Simulation summary

crystal  symmetry  method  isotropic Poisson ratio (VRH)  longitudinal wave velocity of the polycrystalline aggregate [km/s]  speed of sound (shear waves, polycrystal) [km/s]  Debye temperature from elastic constants [K]
SnCo4Y  Cmmm, No. 65  DFT-PBEsol  0.289  5.115  2.788  377.0
ZrHf3O  Pm-3m, No. 221  DFT (LDA)  0.277  4.613  2.563  329.2
PtAgRuTi  Pmmm, No. 47  DFT-PBEsol  0.301  5.323  2.841  385.3
rock-salt YP  Fm-3m, No. 225  DFT (LDA)  0.224  6.290  3.749  444.2
ullmannite-type BiIrS  -  DFT-PBEsol  0.272  4.494  2.516  311.0
Al5CuO8  F-43m, No. 216  DFT-HSE06  0.301  9.007  4.805  762.6
RuLu2P  Amm2, No. 38  DFT-PBEsol  0.304  4.158  2.205  275.5
BaRbP  F-43m, No. 216  DFT-PBEsol  0.321  3.190  1.639  163.1
TaSn3C  Pm-3m, No. 221  HISS  0.409  3.805  1.492  187.8
TiAgCu4  F-43m  DFT-PBEsol  0.304  5.376  2.855  404.5
half-Heusler IrHfSb  -  DFT-PBEsol  0.306  4.515  2.389  290.0
Fe2BC  Amm2, No. 38  DFT-PBEsol  0.331  7.977  4.009  683.4
MgPdF6  Fm-3m  DFT-PBEsol  0.310  5.994  3.143  428.6
Al2ZnCr  I-4m2, No. 119  HISS  0.211  7.166  4.337  602.7
Zr3AlC  Pm-3m  DFT-PBEsol  0.254  6.702  3.849  485.6
CaCuC2  Amm2  DFT-PBEsol  0.223  6.815  4.069  574.6
NbTiBa2O6  Fm-3m, No. 225  DFT-PBEsol  0.254  7.032  4.038  567.7
AlY3N  Pm-3m, No. 221  DFT-r2SCAN  0.193  6.350  3.916  461.2
KLiO  P4/nmm  DFT-PBEsol  0.218  5.140  3.086  432.7
WPbO3  Pm-3m, No. 221  DFT-PBEsol  0.412  4.879  1.884  273.0
NiPtRuTa  Pmmm, No. 47  DFT-PBEsol  0.285  5.434  2.980  411.7
Au2CuAg  Pmm2, No. 25  DFT-PBEsol  0.394  3.679  1.540  207.4
half-Heusler ZnLiAs  -  DFT-PBEsol  0.207  4.980  3.026  387.4
cubic perovskite CaCsCl3  -  DFT-PBEsol  0.270  3.955  2.219  234.8